First-principles data

Task: estimate the r²SCAN result for YNi4Ge (space group Cmmm).
Answer: real permittivity ε′ at 633 nm -8.4 and imaginary part of the dielectric function at 633 nm 17

Q: What does r²SCAN give for Cu1 Lu1 S3 Sr1 (space group #63)?
A: The band-gap shift per unit pressure is -18.5 meV/GPa, the calculated bandgap volume deformation potential α_V is 1.16 eV, the calculated volume deformation potential of the minimum direct band gap is 0.23 eV and the bulk modulus under hydrostatic loading is 62.7 GPa.